Simulation summary

Calculations on ordered Al₀.₅Ga₀.₅P₀.₅Sb₀.₅ in Pm, #6 with vdW-DF-C09 yield an energy relative to the composition-weighted average of Ga₂PSb and Al₂PSb in their Pmn21 forms of 3.215 meV/atom.